Simulation summary

With DFT-PBE, we obtain for the (100) surface plane of TiZrGe$_{2}$Si$_{2}$ in No. 5 (6.6 Å film) a vacuum work function of 4.09 eV. Calculations on the (110) surface of CoPd2Ni in Pmm2 (6.4 Å film) with DFT-PBEsol yield a vacuum work function of 5.17 eV. With DFT-PBE, we obtain for a (111)-cut slab of molybdenum (Mo) (about 10 Å thick, with W for the outermost Mo) a vacuum work function of 4.18 eV. Calculations on the (10$\bar{1}$0) surface plane of Al$_{5}$Mo in No. 182 (4.3 Å film) with r2SCAN+rVV10 yield a vacuum work function of 4.53 eV. Calculations on an ultrathin sheet of CrAsSe$_{4}$ in No. 10 (1 layer) with DFT (LDA) yield a vacuum work function of 5.84 eV. Calculations on the (001) surface of rock-salt LuBi in Fm-3m (15.3 Å film) with WC yield a vacuum work function of 3.91 eV. Calculations on the (110) surface plane of Ru$_{2}$VTa in No. 123 (8.3 Å film) with DFT-PBEsol yield a vacuum work function of 4.80 eV. Calculations on the (100) surface plane of NiCoSi$_{2}$ in No. 31 (9.5 Å film) with DFT-PBE yield a vacuum work function of 4.69 eV.